* orthorhombic Na5C4S2 in Cmcm: isotropic Eliashberg theory in r2SCAN isotropic Eliashberg T_c (r2SCAN) 3.3 K
* trigonal Th3BiTe2 in P-3m1: isotropic Eliashberg theory in r2SCAN isotropic Eliashberg T_c (r2SCAN) 0.0 K
* Mg2CuAl3 in P63/mmc: isotropic Eliashberg theory in r2SCAN isotropic Eliashberg T_c (r2SCAN) 0.2 K
* LaMg3 in Fm-3m: isotropic Eliashberg theory in r2SCAN isotropic Eliashberg T_c (r2SCAN) 0.0 K
* tetragonal Sn2CdCu5Te4Se4 in P-42m: isotropic Eliashberg theory in r2SCAN isotropic Eliashberg T_c (r2SCAN) 0.0 K
* orthorhombic HfB in Cmcm: isotropic Eliashberg theory in r2SCAN isotropic Eliashberg T_c (r2SCAN) 0.2 K [experiment: HfB (phase not stated): superconducting temperature 3.1 K]
* orthorhombic OsTm3 in Pnma: isotropic Eliashberg theory in r2SCAN isotropic Eliashberg T_c (r2SCAN) 0.2 K
* orthorhombic Pt2ScGe in Cmcm: isotropic Eliashberg theory in r2SCAN isotropic Eliashberg T_c (r2SCAN) 0.1 K
* orthorhombic Sc3SeS2 in Fddd: isotropic Eliashberg theory in r2SCAN isotropic Eliashberg T_c (r2SCAN) 3.1 K
* hexagonal Al2Mg in P63/mmc: isotropic Eliashberg theory in r2SCAN isotropic Eliashberg T_c (r2SCAN) 0.3 K
* rhombohedral Mo2Ti2C3 in R-3m: isotropic Eliashberg theory in r2SCAN isotropic Eliashberg T_c (r2SCAN) 6.3 K
* L12 Ga3Lu: isotropic Eliashberg theory in r2SCAN isotropic Eliashberg T_c (r2SCAN) 2.2 K [experiment: superconducting temperature 2.3 K]